* Li2Ti6O13 (space group C2/m), electrons: HSE06 + spin-orbit coupling (remark: The electrons are so heavy that they may hop rather than move in bands, which the calculation assumes) absolute Seebeck coefficient S(T = 600 K) at doping level N = 1e+18 cm⁻³ -827 μV K⁻¹, absolute Seebeck coefficient S(T = 600 K) at doping level N = 1e+19 cm⁻³ -629 μV K⁻¹, absolute Seebeck coefficient S(T = 600 K) at doping level N = 1e+20 cm⁻³ -430 μV K⁻¹, absolute Seebeck coefficient S(T = 600 K) at doping level N = 1e+21 cm⁻³ -230 μV K⁻¹
* orthorhombic SrMg₂O₃ (space group Immm), holes: HSE06 + spin-orbit coupling absolute Seebeck coefficient S(T = 600 K) at doping level N = 1e+18 cm⁻³ 634 μV K⁻¹, absolute Seebeck coefficient S(T = 600 K) at doping level N = 1e+19 cm⁻³ 437 μV K⁻¹, absolute Seebeck coefficient S(T = 600 K) at doping level N = 1e+20 cm⁻³ 251 μV K⁻¹, absolute Seebeck coefficient S(T = 600 K) at doping level N = 1e+21 cm⁻³ 139 μV K⁻¹
* triclinic SrBi₂B₄O₁₀ (space group P1̄), holes: HSE06 + spin-orbit coupling absolute Seebeck coefficient S(T = 600 K) at doping level N = 1e+18 cm⁻³ 737 μV K⁻¹, absolute Seebeck coefficient S(T = 600 K) at doping level N = 1e+19 cm⁻³ 538 μV K⁻¹, absolute Seebeck coefficient S(T = 600 K) at doping level N = 1e+20 cm⁻³ 339 μV K⁻¹, absolute Seebeck coefficient S(T = 600 K) at doping level N = 1e+21 cm⁻³ 133 μV K⁻¹
* hexagonal DyAuGe (space group P6₃mc), holes: r2SCAN + spin-orbit coupling (remark: The undoped crystal's own electrons and holes change the coefficient by 10 μV/K or more up to 10²⁰ per cm³ at 300 K, up to 10²⁰ at 600 K and up to 10²⁰ at 900 K, and the second set's often at heavier doping and lower temperature too. Those values, of which some even have their sign reversed, hang on the overlap, and on giving electrons and holes the same relaxation time. r2SCAN can close a real gap. In the DFT code and without spin-orbit coupling, HSE06 gives these bands no gap) absolute Seebeck coefficient S(T = 600 K) at doping level N = 1e+18 cm⁻³ -27 μV K⁻¹, absolute Seebeck coefficient S(T = 600 K) at doping level N = 1e+19 cm⁻³ -25 μV K⁻¹, absolute Seebeck coefficient S(T = 600 K) at doping level N = 1e+20 cm⁻³ -10 μV K⁻¹, absolute Seebeck coefficient S(T = 600 K) at doping level N = 1e+21 cm⁻³ 32 μV K⁻¹
* tetragonal Mg₂HgCdS₄ (space group I4̄2m), electrons: r2SCAN + spin-orbit coupling absolute Seebeck coefficient S(T = 600 K) at doping level N = 1e+18 cm⁻³ -392 μV K⁻¹, absolute Seebeck coefficient S(T = 600 K) at doping level N = 1e+19 cm⁻³ -203 μV K⁻¹, absolute Seebeck coefficient S(T = 600 K) at doping level N = 1e+20 cm⁻³ -67 μV K⁻¹
* monoclinic Ti(TeO₃)₂ (space group P2₁/c), electrons: r2SCAN + spin-orbit coupling absolute Seebeck coefficient S(T = 600 K) at doping level N = 1e+18 cm⁻³ -703 μV K⁻¹, absolute Seebeck coefficient S(T = 600 K) at doping level N = 1e+19 cm⁻³ -506 μV K⁻¹, absolute Seebeck coefficient S(T = 600 K) at doping level N = 1e+20 cm⁻³ -316 μV K⁻¹, absolute Seebeck coefficient S(T = 600 K) at doping level N = 1e+21 cm⁻³ -152 μV K⁻¹
* alpha-quartz germanium(IV) oxide (space group P3₁21), electrons: HSE06 + spin-orbit coupling absolute Seebeck coefficient S(T = 600 K) at doping level N = 1e+18 cm⁻³ -471 μV K⁻¹, absolute Seebeck coefficient S(T = 600 K) at doping level N = 1e+19 cm⁻³ -276 μV K⁻¹, absolute Seebeck coefficient S(T = 600 K) at doping level N = 1e+20 cm⁻³ -108 μV K⁻¹
* monoclinic lithium orthoantimonate (Li₃SbO₄) (space group P2/c), electrons: HSE06 + spin-orbit coupling absolute Seebeck coefficient S(T = 600 K) at doping level N = 1e+18 cm⁻³ -511 μV K⁻¹, absolute Seebeck coefficient S(T = 600 K) at doping level N = 1e+19 cm⁻³ -315 μV K⁻¹, absolute Seebeck coefficient S(T = 600 K) at doping level N = 1e+20 cm⁻³ -138 μV K⁻¹
* Na2Ba2B10O17(OH)2 (space group C2), electrons: r2SCAN + spin-orbit coupling absolute Seebeck coefficient S(T = 600 K) at doping level N = 1e+18 cm⁻³ -529 μV K⁻¹, absolute Seebeck coefficient S(T = 600 K) at doping level N = 1e+19 cm⁻³ -332 μV K⁻¹, absolute Seebeck coefficient S(T = 600 K) at doping level N = 1e+20 cm⁻³ -151 μV K⁻¹, absolute Seebeck coefficient S(T = 600 K) at doping level N = 1e+21 cm⁻³ -36 μV K⁻¹
* Zn4B6O12Se (space group I-43m), electrons: r2SCAN + spin-orbit coupling absolute Seebeck coefficient S(T = 600 K) at doping level N = 1e+18 cm⁻³ -489 μV K⁻¹, absolute Seebeck coefficient S(T = 600 K) at doping level N = 1e+19 cm⁻³ -294 μV K⁻¹, absolute Seebeck coefficient S(T = 600 K) at doping level N = 1e+20 cm⁻³ -122 μV K⁻¹
* rhombohedral ScIn(BO₃)₂ (space group R3̄), holes: HSE06 + spin-orbit coupling absolute Seebeck coefficient S(T = 600 K) at doping level N = 1e+18 cm⁻³ 768 μV K⁻¹, absolute Seebeck coefficient S(T = 600 K) at doping level N = 1e+19 cm⁻³ 570 μV K⁻¹, absolute Seebeck coefficient S(T = 600 K) at doping level N = 1e+20 cm⁻³ 373 μV K⁻¹, absolute Seebeck coefficient S(T = 600 K) at doping level N = 1e+21 cm⁻³ 184 μV K⁻¹
* trigonal Li₃PrSb₂ (space group P3̄m1), electrons: r2SCAN + spin-orbit coupling (remark: The undoped crystal's own electrons and holes change the coefficient by 10 μV/K or more up to 10²⁰ per cm³ at 300 K, up to 10²⁰ at 600 K and up to 10²⁰ at 900 K, and the second set's often at heavier doping and lower temperature too. Those values hang on the overlap, and on giving electrons and holes the same relaxation time. r2SCAN can close a real gap. In the DFT code and without spin-orbit coupling, HSE06 gives these bands a gap of 0.07 eV) absolute Seebeck coefficient S(T = 600 K) at doping level N = 1e+18 cm⁻³ -37 μV K⁻¹, absolute Seebeck coefficient S(T = 600 K) at doping level N = 1e+19 cm⁻³ -46 μV K⁻¹, absolute Seebeck coefficient S(T = 600 K) at doping level N = 1e+20 cm⁻³ -95 μV K⁻¹, absolute Seebeck coefficient S(T = 600 K) at doping level N = 1e+21 cm⁻³ -72 μV K⁻¹
* CdIn2SiAs4 (space group I-42m), holes: HSE06 + spin-orbit coupling absolute Seebeck coefficient S(T = 600 K) at doping level N = 1e+18 cm⁻³ 583 μV K⁻¹, absolute Seebeck coefficient S(T = 600 K) at doping level N = 1e+19 cm⁻³ 387 μV K⁻¹, absolute Seebeck coefficient S(T = 600 K) at doping level N = 1e+20 cm⁻³ 209 μV K⁻¹, absolute Seebeck coefficient S(T = 600 K) at doping level N = 1e+21 cm⁻³ 86 μV K⁻¹
* triclinic C₂H₈Li₂N₁₀O₃ (space group P1̄), electrons: r2SCAN + spin-orbit coupling (remark: The electrons are so heavy that they may hop rather than move in bands, which the calculation assumes) absolute Seebeck coefficient S(T = 600 K) at doping level N = 1e+18 cm⁻³ -718 μV K⁻¹, absolute Seebeck coefficient S(T = 600 K) at doping level N = 1e+19 cm⁻³ -520 μV K⁻¹, absolute Seebeck coefficient S(T = 600 K) at doping level N = 1e+20 cm⁻³ -320 μV K⁻¹, absolute Seebeck coefficient S(T = 600 K) at doping level N = 1e+21 cm⁻³ -112 μV K⁻¹
* DyCuSn (space group P63mc), holes: r2SCAN + spin-orbit coupling (remark: The undoped crystal's own electrons and holes change the coefficient by 10 μV/K or more up to 10²⁰ per cm³ at 300 K, up to 10²⁰ at 600 K and up to 10²¹ at 900 K, and the second set's often at heavier doping and lower temperature too. Those values, of which some even have their sign reversed, hang on the overlap, and on giving electrons and holes the same relaxation time. r2SCAN can close a real gap. In the DFT code and without spin-orbit coupling, HSE06 gives these bands no gap) absolute Seebeck coefficient S(T = 600 K) at doping level N = 1e+18 cm⁻³ -24 μV K⁻¹, absolute Seebeck coefficient S(T = 600 K) at doping level N = 1e+19 cm⁻³ -24 μV K⁻¹, absolute Seebeck coefficient S(T = 600 K) at doping level N = 1e+20 cm⁻³ -23 μV K⁻¹, absolute Seebeck coefficient S(T = 600 K) at doping level N = 1e+21 cm⁻³ 7 μV K⁻¹
* orthorhombic ordered Ba₁.₅Sr₀.₅Si (space group Pmc2₁), electrons: HSE06 + spin-orbit coupling absolute Seebeck coefficient S(T = 600 K) at doping level N = 1e+18 cm⁻³ -495 μV K⁻¹, absolute Seebeck coefficient S(T = 600 K) at doping level N = 1e+19 cm⁻³ -321 μV K⁻¹, absolute Seebeck coefficient S(T = 600 K) at doping level N = 1e+20 cm⁻³ -150 μV K⁻¹, absolute Seebeck coefficient S(T = 600 K) at doping level N = 1e+21 cm⁻³ -69 μV K⁻¹
* hexagonal K₅AuP₂ (space group P6₃/mmc), electrons: HSE06 + spin-orbit coupling absolute Seebeck coefficient S(T = 600 K) at doping level N = 1e+18 cm⁻³ -439 μV K⁻¹, absolute Seebeck coefficient S(T = 600 K) at doping level N = 1e+19 cm⁻³ -247 μV K⁻¹, absolute Seebeck coefficient S(T = 600 K) at doping level N = 1e+20 cm⁻³ -96 μV K⁻¹
* HT-TiPtGe (space group Pnma), electrons: r2SCAN + spin-orbit coupling (remark: The undoped crystal's own electrons and holes change the coefficient by 10 μV/K or more up to 10²⁰ per cm³ at 300 K, up to 10²¹ at 600 K and up to 10²¹ at 900 K, and the second set's often at heavier doping and lower temperature too. Those values, of which some even have their sign reversed, hang on the overlap, and on giving electrons and holes the same relaxation time. HSE06 gives these bands no gap) absolute Seebeck coefficient S(T = 600 K) at doping level N = 1e+18 cm⁻³ 13 μV K⁻¹, absolute Seebeck coefficient S(T = 600 K) at doping level N = 1e+19 cm⁻³ 12 μV K⁻¹, absolute Seebeck coefficient S(T = 600 K) at doping level N = 1e+20 cm⁻³ 0 μV K⁻¹, absolute Seebeck coefficient S(T = 600 K) at doping level N = 1e+21 cm⁻³ -58 μV K⁻¹
* laffittite (AgHgAsS₃), electrons: HSE06 + spin-orbit coupling absolute Seebeck coefficient S(T = 600 K) at doping level N = 1e+18 cm⁻³ -522 μV K⁻¹, absolute Seebeck coefficient S(T = 600 K) at doping level N = 1e+19 cm⁻³ -325 μV K⁻¹, absolute Seebeck coefficient S(T = 600 K) at doping level N = 1e+20 cm⁻³ -143 μV K⁻¹, absolute Seebeck coefficient S(T = 600 K) at doping level N = 1e+21 cm⁻³ -53 μV K⁻¹
* trigonal Ca₂Ga₂Se₂S₃ (space group P3̄m1), holes: HSE06 + spin-orbit coupling absolute Seebeck coefficient S(T = 600 K) at doping level N = 1e+18 cm⁻³ 623 μV K⁻¹, absolute Seebeck coefficient S(T = 600 K) at doping level N = 1e+19 cm⁻³ 426 μV K⁻¹, absolute Seebeck coefficient S(T = 600 K) at doping level N = 1e+20 cm⁻³ 236 μV K⁻¹, absolute Seebeck coefficient S(T = 600 K) at doping level N = 1e+21 cm⁻³ 68 μV K⁻¹
* WMoSe4 (space group P-6m2), electrons: HSE06 + spin-orbit coupling absolute Seebeck coefficient S(T = 600 K) at doping level N = 1e+18 cm⁻³ -678 μV K⁻¹, absolute Seebeck coefficient S(T = 600 K) at doping level N = 1e+19 cm⁻³ -480 μV K⁻¹, absolute Seebeck coefficient S(T = 600 K) at doping level N = 1e+20 cm⁻³ -288 μV K⁻¹, absolute Seebeck coefficient S(T = 600 K) at doping level N = 1e+21 cm⁻³ -121 μV K⁻¹
* SrMgB2O5 (space group P21/c), electrons: HSE06 + spin-orbit coupling absolute Seebeck coefficient S(T = 600 K) at doping level N = 1e+18 cm⁻³ -493 μV K⁻¹, absolute Seebeck coefficient S(T = 600 K) at doping level N = 1e+19 cm⁻³ -298 μV K⁻¹, absolute Seebeck coefficient S(T = 600 K) at doping level N = 1e+20 cm⁻³ -124 μV K⁻¹
* rhombohedral RbDyS₂ (space group R3̄m), holes: HSE06 absolute Seebeck coefficient S(T = 600 K) at doping level N = 1e+18 cm⁻³ 654 μV K⁻¹, absolute Seebeck coefficient S(T = 600 K) at doping level N = 1e+19 cm⁻³ 456 μV K⁻¹, absolute Seebeck coefficient S(T = 600 K) at doping level N = 1e+20 cm⁻³ 262 μV K⁻¹, absolute Seebeck coefficient S(T = 600 K) at doping level N = 1e+21 cm⁻³ 97 μV K⁻¹
* triclinic Cd(C₂H₆OS)₂(SCN)₂ (space group P1̄), electrons: r2SCAN + spin-orbit coupling absolute Seebeck coefficient S(T = 600 K) at doping level N = 1e+18 cm⁻³ -746 μV K⁻¹, absolute Seebeck coefficient S(T = 600 K) at doping level N = 1e+19 cm⁻³ -547 μV K⁻¹, absolute Seebeck coefficient S(T = 600 K) at doping level N = 1e+20 cm⁻³ -349 μV K⁻¹, absolute Seebeck coefficient S(T = 600 K) at doping level N = 1e+21 cm⁻³ -149 μV K⁻¹
* orthorhombic tellurium(IV) oxide (TeO₂) (space group Fdd2), electrons: HSE06 + spin-orbit coupling absolute Seebeck coefficient S(T = 600 K) at doping level N = 1e+18 cm⁻³ -547 μV K⁻¹, absolute Seebeck coefficient S(T = 600 K) at doping level N = 1e+19 cm⁻³ -351 μV K⁻¹, absolute Seebeck coefficient S(T = 600 K) at doping level N = 1e+20 cm⁻³ -177 μV K⁻¹, absolute Seebeck coefficient S(T = 600 K) at doping level N = 1e+21 cm⁻³ -98 μV K⁻¹
* K4PbO4 (space group P-1), electrons: r2SCAN + spin-orbit coupling absolute Seebeck coefficient S(T = 600 K) at doping level N = 1e+18 cm⁻³ -512 μV K⁻¹, absolute Seebeck coefficient S(T = 600 K) at doping level N = 1e+19 cm⁻³ -316 μV K⁻¹, absolute Seebeck coefficient S(T = 600 K) at doping level N = 1e+20 cm⁻³ -139 μV K⁻¹, absolute Seebeck coefficient S(T = 600 K) at doping level N = 1e+21 cm⁻³ -28 μV K⁻¹
* monoclinic SrSnSiS₄ (space group P2₁/m), electrons: HSE06 + spin-orbit coupling absolute Seebeck coefficient S(T = 600 K) at doping level N = 1e+18 cm⁻³ -644 μV K⁻¹, absolute Seebeck coefficient S(T = 600 K) at doping level N = 1e+19 cm⁻³ -446 μV K⁻¹, absolute Seebeck coefficient S(T = 600 K) at doping level N = 1e+20 cm⁻³ -247 μV K⁻¹, absolute Seebeck coefficient S(T = 600 K) at doping level N = 1e+21 cm⁻³ -58 μV K⁻¹
* cubic Cs₂PtH₆ (space group Fm3̄m), holes: r2SCAN + spin-orbit coupling absolute Seebeck coefficient S(T = 600 K) at doping level N = 1e+18 cm⁻³ 787 μV K⁻¹, absolute Seebeck coefficient S(T = 600 K) at doping level N = 1e+19 cm⁻³ 589 μV K⁻¹, absolute Seebeck coefficient S(T = 600 K) at doping level N = 1e+20 cm⁻³ 390 μV K⁻¹, absolute Seebeck coefficient S(T = 600 K) at doping level N = 1e+21 cm⁻³ 194 μV K⁻¹
* triclinic BOS (space group P1), holes: r2SCAN + spin-orbit coupling (remark: The undoped crystal's own electrons and holes change the coefficient by 10 μV/K or more up to 10¹⁸ per cm³ at 900 K, and the second set's often at heavier doping and lower temperature too. Those values hang on the gap, and on giving electrons and holes the same relaxation time. r2SCAN usually makes a gap too narrow. HSE06 gives these bands a gap of 2.17 eV) absolute Seebeck coefficient S(T = 600 K) at doping level N = 1e+18 cm⁻³ 586 μV K⁻¹, absolute Seebeck coefficient S(T = 600 K) at doping level N = 1e+19 cm⁻³ 389 μV K⁻¹, absolute Seebeck coefficient S(T = 600 K) at doping level N = 1e+20 cm⁻³ 201 μV K⁻¹, absolute Seebeck coefficient S(T = 600 K) at doping level N = 1e+21 cm⁻³ 71 μV K⁻¹
* beta-carborundum, holes: r2SCAN + spin-orbit coupling absolute Seebeck coefficient S(T = 600 K) at doping level N = 1e+18 cm⁻³ 716 μV K⁻¹, absolute Seebeck coefficient S(T = 600 K) at doping level N = 1e+19 cm⁻³ 518 μV K⁻¹, absolute Seebeck coefficient S(T = 600 K) at doping level N = 1e+20 cm⁻³ 321 μV K⁻¹, absolute Seebeck coefficient S(T = 600 K) at doping level N = 1e+21 cm⁻³ 137 μV K⁻¹
* orthorhombic C₄H₇InO₅ (space group Cmcm), holes: r2SCAN + spin-orbit coupling absolute Seebeck coefficient S(T = 600 K) at doping level N = 1e+18 cm⁻³ 747 μV K⁻¹, absolute Seebeck coefficient S(T = 600 K) at doping level N = 1e+19 cm⁻³ 549 μV K⁻¹, absolute Seebeck coefficient S(T = 600 K) at doping level N = 1e+20 cm⁻³ 351 μV K⁻¹, absolute Seebeck coefficient S(T = 600 K) at doping level N = 1e+21 cm⁻³ 158 μV K⁻¹
* ZnVAsO6 (space group P-31c), electrons: HSE06 + spin-orbit coupling absolute Seebeck coefficient S(T = 600 K) at doping level N = 1e+18 cm⁻³ -670 μV K⁻¹, absolute Seebeck coefficient S(T = 600 K) at doping level N = 1e+19 cm⁻³ -473 μV K⁻¹, absolute Seebeck coefficient S(T = 600 K) at doping level N = 1e+20 cm⁻³ -283 μV K⁻¹, absolute Seebeck coefficient S(T = 600 K) at doping level N = 1e+21 cm⁻³ -139 μV K⁻¹